1. BaSr2UO6 [Pc]: r²SCAN shifted to the HSE06 gap+SOC refractive index at long wavelengths 1.91, electronic permittivity 3.64, refractive index at 589 nm 1.94, birefringence at long wavelengths 0.021, birefringence at 589 nm 0.022, Abbe number 35
2. C11H9N3 [P-1]: r²SCAN+rVV10 shifted to the HSE06 gap refractive index at long wavelengths 1.86, electronic permittivity 3.47, refractive index at 589 nm 1.95, birefringence at long wavelengths 0.643, birefringence at 589 nm 0.782, Abbe number 11
3. HgO2 [C2/m]: r²SCAN+rVV10 shifted to the HSE06 gap refractive index at long wavelengths 2.19, electronic permittivity 4.79, refractive index at 589 nm 2.31, birefringence at long wavelengths 0.462, birefringence at 589 nm 0.576, onset of direct absorption at 1 per μm 2.79 eV
4. C5H18N2O21Se6V3 [P1]: r²SCAN+U+rVV10 shifted to the HSE06 gap refractive index at long wavelengths 1.78, electronic permittivity 3.18, refractive index at 589 nm 1.81, birefringence at long wavelengths 0.069, birefringence at 589 nm 0.073, Abbe number 41
5. LuZn3N3 [P63/mmc]: r²SCAN shifted to the HSE06 gap refractive index at long wavelengths 2.56, electronic permittivity 6.57, refractive index at 589 nm 2.72, birefringence at long wavelengths 0.018, birefringence at 589 nm 0.009, onset of direct absorption at 1 per μm 1.72 eV
6. CaMnGe [P4/nmm]: r²SCAN shifted to the HSE06 gap refractive index at long wavelengths 3.96, electronic permittivity 15.6, refractive index at 589 nm 4.18, birefringence at long wavelengths 0.273, birefringence at 589 nm 0.072, onset of direct absorption at 1 per μm 0.65 eV
7. GaPOSe3 [P1]: r²SCAN shifted to the HSE06 gap refractive index at long wavelengths 2.33, electronic permittivity 5.42, refractive index at 589 nm 2.47, birefringence at long wavelengths 0.288, birefringence at 589 nm 0.346, Abbe number 12
8. Zn2MnTe3 [Cc]: r²SCAN+rVV10 shifted to the HSE06 gap refractive index at long wavelengths 2.67, electronic permittivity 7.11, refractive index at 589 nm 2.93, birefringence at long wavelengths 0.012, birefringence at 589 nm 0.020, onset of direct absorption at 1 per μm 2.79 eV
9. K2Hf3OF12 [R-3m]: r²SCAN shifted to the HSE06 gap refractive index at long wavelengths 1.56, electronic permittivity 2.43, refractive index at 589 nm 1.57, birefringence at long wavelengths 0.008, birefringence at 589 nm 0.008, Abbe number 86
10. K2NaH2Cl [P4/mmm]: r²SCAN shifted to the HSE06 gap refractive index at long wavelengths 1.59, electronic permittivity 2.54, refractive index at 589 nm 1.62, birefringence at long wavelengths 0.025, birefringence at 589 nm 0.028, Abbe number 29
11. Y2MoTe3O12 [Pnma]: r²SCAN+rVV10 shifted to the HSE06 gap refractive index at long wavelengths 2.10, electronic permittivity 4.41, refractive index at 589 nm 2.16, birefringence at long wavelengths 0.150, birefringence at 589 nm 0.168, Abbe number 27
12. Rb3AcU2Te6 [C2/m]: r²SCAN+rVV10 shifted to the HSE06 gap refractive index at long wavelengths 2.44, electronic permittivity 5.96, refractive index at 589 nm 2.28, birefringence at long wavelengths 0.234, birefringence at 589 nm 0.039, onset of direct absorption at 1 per μm 1.32 eV
13. Fr2Ni3S4 [Fmmm]: r²SCAN+rVV10 shifted to the HSE06 gap refractive index at long wavelengths 2.39, electronic permittivity 5.69, refractive index at 589 nm 2.58, birefringence at long wavelengths 0.187, birefringence at 589 nm 0.223, onset of direct absorption at 1 per μm 2.81 eV
14. Na2LiIrBr6 [R3]: r²SCAN+rVV10 shifted to the HSE06 gap refractive index at long wavelengths 1.91, electronic permittivity 3.64, refractive index at 589 nm 1.97, birefringence at long wavelengths 0.018, birefringence at 589 nm 0.024, Abbe number 19
15. TlUWO6 [Imma]: r²SCAN+U shifted to the HSE06 gap refractive index at long wavelengths 2.15, electronic permittivity 4.62, refractive index at 589 nm 2.23, birefringence at long wavelengths 0.025, birefringence at 589 nm 0.023, onset of direct absorption at 1 per μm 4.00 eV
16. C26H36N2O10Zn [C2]: r²SCAN+rVV10 shifted to the HSE06 gap refractive index at long wavelengths 1.65, electronic permittivity 2.72, refractive index at 589 nm 1.68, birefringence at long wavelengths 0.196, birefringence at 589 nm 0.220, Abbe number 32
17. Cs2CuF6 [I4/mmm]: r²SCAN shifted to the HSE06 gap refractive index at long wavelengths 1.64, electronic permittivity 2.70, refractive index at 589 nm 1.81, birefringence at long wavelengths 0.022, birefringence at 589 nm 0.114, onset of direct absorption at 1 per μm 2.07 eV
18. Fr3Cl2F [P-3m1]: r²SCAN+rVV10 shifted to the HSE06 gap refractive index at long wavelengths 1.63, electronic permittivity 2.66, refractive index at 589 nm 1.65, birefringence at long wavelengths 0.013, birefringence at 589 nm 0.014, Abbe number 50
19. lead-tin yellow type I (Pb2SnO4) [P42/mbc]: r²SCAN shifted to the HSE06 gap refractive index at long wavelengths 2.17, electronic permittivity 4.72, refractive index at 589 nm 2.27, birefringence at long wavelengths 0.017, birefringence at 589 nm 0.016, Abbe number 15 [experimental value: refractive index 2.29 (lead-tin yellow type I, at 589 nm)]
20. LiEuP4O12 (lithium europium tetraphosphate) [C2/c]: r²SCAN shifted to the HSE06 gap refractive index at long wavelengths 1.58, electronic permittivity 2.50, refractive index at 589 nm 1.60, birefringence at long wavelengths 0.044, birefringence at 589 nm 0.050, Abbe number 50
21. Ca2Pd3O8 [C2/m]: r²SCAN shifted to the HSE06 gap refractive index at long wavelengths 2.41, electronic permittivity 5.81, refractive index at 589 nm 2.56, birefringence at long wavelengths 0.224, birefringence at 589 nm 0.254, Abbe number 11
22. Pb2Fe(CN)6 [P-3]: r²SCAN+rVV10 shifted to the HSE06 gap refractive index at long wavelengths 2.00, electronic permittivity 4.01, refractive index at 589 nm 2.06, birefringence at long wavelengths 0.089, birefringence at 589 nm 0.097, Abbe number 26
23. Na2Zn2O3 [P21/c]: r²SCAN shifted to the HSE06 gap refractive index at long wavelengths 1.80, electronic permittivity 3.26, refractive index at 589 nm 1.88, birefringence at long wavelengths 0.040, birefringence at 589 nm 0.046, onset of direct absorption at 1 per μm 2.77 eV
24. PrZr3F15 [R3m]: r²SCAN shifted to the HSE06 gap refractive index at long wavelengths 1.53, electronic permittivity 2.34, refractive index at 589 nm 1.54, birefringence at long wavelengths 0.014, birefringence at 589 nm 0.014, Abbe number 76